DFT results

La4SbPTe2 in P2/m by r2SCAN+rVV10 -> E_f -1.80 eV atom⁻¹
ScNi2In in P63/mmc by DFT-r2SCAN -> E_f -0.41 eV atom⁻¹
HfCo4Al3 in P4/mmm by DFT-r2SCAN -> E_f -0.50 eV atom⁻¹
Lu2Co3Si5 in C2/c by DFT-r2SCAN -> E_f -0.70 eV atom⁻¹
Y2AgAu in Fm-3m by DFT-r2SCAN -> E_f -0.63 eV atom⁻¹
Y8Ge3TeSe4 in R-3m by r2SCAN+rVV10 -> E_f -1.72 eV atom⁻¹
Rb3In2Sb3 in Cmcm by r2SCAN+rVV10 -> E_f -0.50 eV atom⁻¹
La3RhPt in P21/m by DFT-r2SCAN -> E_f -0.84 eV atom⁻¹
In2Sn3Cl8 in C2/m by r2SCAN+rVV10 -> E_f -1.07 eV atom⁻¹
Nb3B2S in P63/mmc by DFT-r2SCAN -> E_f -0.88 eV atom⁻¹
CsBaPaS4 in I4mm by r2SCAN+rVV10 -> E_f -1.99 eV atom⁻¹
La6P3TeS2 in C2/m by r2SCAN+rVV10 -> E_f -2.08 eV atom⁻¹